DFT results

crystal & system & functional & remark & biaxial strain of the α-In2Se3-type Ga2Se3 layer [%] & absolute electrostatic potential step across an isolated α-In2Se3-type Ga2Se3 layer on this lattice [V] & biaxial strain of the GaSe-type AlSe layer [%] \\
\hline
van der Waals bilayer of monolayer GaSe-type AlSe on polar monolayer α-In2Se3-type Ga2Se3 & 1×1 on 1×1 cells, the polar layer strained to fit & r2SCAN+rVV10 & not checked against measurements & -0.93 & 1.310 & 0.00 \\